Simulation summary

Calculations on NbVO4 in Pmc21 with r2SCAN (remark: doubtful: the cell and its end members may not have kept one structure) yield a ΔH_mix relative to VO2 (Pnma) and NbO2 (Pnma) of -130.0 meV atom⁻¹.